Calculated properties

Formula; System; Functional; Remark; Result
InGaZnO4 with an amorphous structure; "O atom (bonded to 1 In and 2 Ga; 3.03 Å from the defect) at interstitial H (charge -1; as a hydroxyl; nearest metals Ga at 2.2 Å, Zn at 2.3 Å, Ga at 2.7 Å, Ga at 2.7 Å and In at 3.0 Å)"; r²SCAN; "such values missed their lab check; a learned potential made the glass; metals trap two of the electrons, and in HSE06 such forms are almost never as stable as charge +1"; "¹⁷O quadrupolar coupling constant C_Q 5.09 MHz; electric field gradient asymmetry parameter 0.65"
a-In–Ga–Zn–O with cation ratio In:Ga:Zn = 10:1:1; O atom (bonded to 2 In and 1 Ga at 1.83 to 2.10 Å), pristine, quenched model 1; HSE06 on r2SCAN geometries; "such values missed their lab check; a learned potential made the glass"; ¹⁷O quadrupolar coupling constant C_Q 5.04 MHz
amorphous In-Ga oxide (In:Ga = 1:1); "O atom (bonded to 3 In and 1 Ga; 3.84 Å from the defect) at interstitial H (charge +1; as a hydroxyl; nearest metals In at 2.6 Å, In at 2.7 Å, Ga at 2.8 Å, In at 2.8 Å and Ga at 2.9 Å)"; LAK on r2SCAN geometries; "such values missed their lab check; a learned potential made the glass"; ¹⁷O quadrupolar coupling constant C_Q 2.25 MHz
a-In–Ga–Zn–O with cation ratio In:Ga:Zn = 3:1:2; O atom (bonded to 2 In and 1 Ga at 1.82 to 2.08 Å), pristine, quenched model 2; r²SCAN; "such values missed their lab check; a learned potential made the glass"; "¹⁷O quadrupolar coupling constant C_Q 5.73 MHz; electric field gradient asymmetry parameter 0.68"
a-In–Ga–Zn–O with cation ratio In:Ga:Zn = 2:2:1; "O atom (bonded to 1 In and 2 Zn; 3.61 Å from the defect) at interstitial H (charge -1; as a hydroxyl; nearest metals In at 2.5 Å, Zn at 2.5 Å, In at 2.9 Å, Zn at 3.0 Å and In at 3.2 Å)"; LAK on r2SCAN geometries; "such values missed their lab check; a learned potential made the glass; metals trap two of the electrons, and in HSE06 such forms are almost never as stable as charge +1; includes a lasting rearrangement of the glass"; ¹⁷O quadrupolar coupling constant C_Q 3.37 MHz
a-In–Ga–Zn–O with cation ratio In:Ga:Zn = 1:1:2; O atom (bonded to 2 In and 2 Zn at 2.01 to 2.31 Å), pristine, quenched model 4; r²SCAN; "such values missed their lab check; a learned potential made the glass; the sign means little, as η is near 1"; "¹⁷O quadrupolar coupling constant C_Q -3.02 MHz; electric field gradient asymmetry parameter 0.96"
amorphous In-Ga-Zn oxide (In:Ga:Zn = 2:1:2); "O atom (bonded to 1 Ga and 2 Zn; to 1 In and 2 Zn without the defect; 2.68 Å from the defect) at interstitial H (charge -1; as a hydroxyl; nearest metals Ga at 2.5 Å, Ga at 2.6 Å, Zn at 2.7 Å, Zn at 2.7 Å and Zn at 3.0 Å)"; r²SCAN; "such values missed their lab check; a learned potential made the glass; it may ionize in a larger cell; metals trap two of the electrons, and in HSE06 such forms are almost never as stable as charge +1; includes a lasting rearrangement of the glass"; "¹⁷O quadrupolar coupling constant C_Q 4.58 MHz; electric field gradient asymmetry parameter 0.38"
a-In–Ga–Zn–O with cation ratio In:Ga:Zn = 2:1:1; O atom (bonded to 2 In and 2 Zn at 1.99 to 2.17 Å), pristine, quenched model 5; r²SCAN; "such values missed their lab check; a learned potential made the glass"; "¹⁷O quadrupolar coupling constant C_Q 2.22 MHz; electric field gradient asymmetry parameter 0.83"
a-In–Ga–Zn–O with cation ratio In:Ga:Zn = 2:3:1; "O atom (bonded to 3 In; 3.03 Å from the defect) at an O vacancy holding two H (charge 0; as two H on metals; the missing O was bonded to 2 In, 1 Ga and 1 Zn; nearest metals In at 1.8 Å, Ga at 2.1 Å, Zn at 2.4 Å, In at 2.4 Å and In at 3.4 Å)"; LAK on r2SCAN geometries; "such values missed their lab check; a learned potential made the glass"; ¹⁷O quadrupolar coupling constant C_Q 5.20 MHz
amorphous indium zinc oxide with an atomic In:Zn ratio of 1:3; "O atom (of a hydroxyl; neighbours Zn at 1.96 Å (which has 4 O), Zn at 2.10 Å (5 O), Zn at 2.13 Å (4 O); H at 0.981 Å; 0.98 Å from the defect) at interstitial H (charge +1; as a hydroxyl; nearest metals Zn at 2.5 Å, Zn at 2.5 Å, Zn at 2.6 Å, Zn at 2.6 Å and Zn at 2.6 Å)"; r²SCAN; "such values missed their lab check; a learned potential made the glass; includes a lasting rearrangement of the glass"; "¹⁷O quadrupolar coupling constant C_Q -5.90 MHz; electric field gradient asymmetry parameter 0.37"
amorphous indium zinc oxide with an atomic In:Zn ratio of 1:1; "O atom (bonded to 2 In and 2 Zn; to 2 In and 1 Zn without the defect; 3.82 Å from the defect) at interstitial H (charge -1; as a hydroxyl; nearest metals In at 2.7 Å, In at 2.7 Å, In at 2.9 Å, In at 3.1 Å and Zn at 3.1 Å)"; HSE06 on r2SCAN geometries; "such values missed their lab check; a learned potential made the glass; it may ionize in a larger cell; metals trap two of the electrons, and in HSE06 such forms are almost never as stable as charge +1; includes a lasting rearrangement of the glass; the sign means little, as η is near 1"; ¹⁷O quadrupolar coupling constant C_Q 2.61 MHz
amorphous In-Ga-Zn oxide (In:Ga:Zn = 5:1:3); O atom (bonded to 2 In and 2 Zn at 2.01 to 2.15 Å), defect-free, quenched sample 3; r2SCAN with semicore states; "such values missed their lab check; a learned potential made the glass"; ¹⁷O quadrupolar coupling constant C_Q -2.27 MHz